C₄VW₃ (space group Cmm2, orthorhombic) by PET-MAD-S 1.6 (machine-learned potential) → bulk modulus 313 GPa
Al₂InMg₉ (space group P4/mmm, tetragonal) by PBEsol → bulk modulus 45 GPa